| compound | theory | mean plasma frequency [eV] |
|---|---|---|
| hexagonal Laves phase ScRu2 | r²SCAN+rVV10, from the Fermi surface | 4.04 |